formula & symmetry & case & method & remark & result \\
\hline
Al8 In3 Mn1 Sb12 & P1 & - & r2SCAN+rVV10 & - & G-modulus 21 GPa; tensile modulus 56 GPa \\
GdFeO3-type YVO$_{3}$ & - & (121) slab & PET-MAD, on structures that it relaxed and DFT didn't & on (121), O next to V and Y, H to O and Y & activation energy for H$_{2}$O* dissociation (ML potential energies and geometries) 0.23 eV; H$_{2}$O dissociation TS energy from a machine-learning potential on structures it optimized -0.93 eV \\
O6 Pb1 Sn1 Ti2 & Amm2 & - & r²SCAN & - & G-modulus 44 GPa; tensile modulus 111 GPa \\
Ca2 O4 Pb1 & Pbam & - & a calculation of effective masses (r2SCAN on HSE06's structure, without spin-orbit coupling) & - & electron density-of-states effective mass 0.40 m_e; m*$_{DOS}$,h 2.74 m_e; average hole effective mass 2.36 m_e; minimum energy separation to the next conduction band for states near the CBM 1.10 eV; lightest principal electron mass 0.35 m_e; largest principal value of the conduction-band effective mass tensor 0.46 m_e \\
Au3 Ca1 Ga3 & P2$_{1}$/m & interstitial O (O$_{i}$) & r²SCAN & - & relaxation volume of one O interstitial 13.4 Å³; M$_{tot}$(host cell + one O atom) − M$_{tot}$(host cell) 0.00 μ_B \\
Pb1 Pr3 Pt8 & R3m & - & r²SCAN & 4f moments left out & net magnetic moment μ 0.00 μB per atom \\
As1 Cd2 Sb3 Sn2 & C2 & interstitial H (H$_{i}$) & r2SCAN+rVV10, against HSE06's band edges & - & defect formation energy of interstitial hydrogen in the +1 charge state for E$_{F}$ at the top of the valence band 1.22 eV \\
La4 Pt1 Se3 & R$\bar{3}$m & elements: metals & r2SCAN+rVV10 & - & lowest energy change on exchanging the positions of two dissimilar atoms 6.10 eV \\